Formula; Symmetry; Method; Lowest E_f (antisite pair) [eV]
ScGe3; Cmcm; r2SCAN; 2.91
Ag2CdSiS4; Pmn21; HSE06; 0.24